{"compound": "interstitial S atom beneath the TaSi2(10-12) surface with Si termination", "system": "most stable subsurface site within 2.15 Å of the surface, 1.0 S per nm²", "method": "rev-vdW-DF2", "remark": "a host atom moved far off its site; metastable, as a structure with a displaced host atom lies over 1 eV lower", "vertical position of S above the clean surface's outermost atoms [Å]": -2.28, "shortest S–Si distance [Å]": 2.24, "shortest S–Ta distance [Å]": 2.29, "Bader charge on S [e]": -1.38}
{"compound": "saddle point for S diffusing into stepped Mo(321)", "system": "1.8 S per nm², connecting the most stable surface site and the most stable site between 2.15 and 4.3 Å deep", "method": "rev-vdW-DF2", "remark": "the saddle leads to a state with a displaced host atom", "vertical position of S above the clean surface's outermost atoms [Å]": -1.98, "shortest S–Mo distance [Å]": 2.24, "Bader charge on S [e]": -1.04}
{"compound": "single S-for-Al substitution in the terminating Al plane of NiAl(100)", "method": "rev-vdW-DF2", "remark": "metastable, as the impurity lies over 1 eV lower away from the site", "vertical position of S above the clean surface's outermost atoms [Å]": -0.18, "S displacement from the ideal lattice site [Å]": 0.18, "shortest S–Ni distance [Å]": 2.30, "shortest S–Al distance [Å]": 2.70, "Bader charge on S [e]": -0.77, "maximum displacement of the host atoms [Å]": 0.11}